DFT results

transition-state theory on optB88-vdW//r2SCAN+rVV10 (no better than guessing on published processes) run on bare Ru(0001) versus methylated amorphous SiO2 (a model of SiOCH), with 2.8 Si-CH3 and 1.4 OH per nm², initial uptake of bis(ethylcyclopentadienyl)ruthenium after the inhibitor butanal (100 Pa; a layer with a one-molecule gap in each cell wherever it stays), precursor at 10 Pa (remark: r2SCAN+rVV10 missed its lab check on sticking probabilities; first steps on ideal surfaces, not a film's selectivity; one patch of a glass that a learned potential made; the limits are for a further step that takes 1 s or no time; the slab may have a lower form; this approach missed its lab check on selectivity; uptake on Ru(0001) may be too high; uptake on SiOCH may be too high) finished: lower estimate of log10 of the relative uptake rate, Ru(0001) vs. SiOCH, at T = 150 °C = 14.4, log10(uptake rate on Ru(0001) / uptake rate on SiOCH) at 150 °C, upper limit = 18.1